Simulation summary

Within DFT-r2SCAN, Ba2Mn2OSe2F2 in I4/mmm (remark: without LO-TO splitting) is found to have a top zone-centre optical mode of 358 cm^-1.